Simulation summary

When TiO2 in the rutile structure with Y on 2 of the Ti sites and 1 O site left vacant in 8 formula units (epitaxial (110) film at 0% biaxial strain, lowest in energy of the configurations tested, Imm2, referred to ideal rutile axes, a ≤ b) is calculated with r2SCAN+rVV10 (remark: not checked against measurements; for one orientation of the dopants), the lattice parameter along the a axis is 4.746 Å, the lattice parameter b is 4.746 Å, the unit-cell dimension c is 3.143 Å, the unit-cell volume per formula unit (V/Z) is 35.20 Å³ and the max. cell-angle deviation from 90° is 6.1 deg.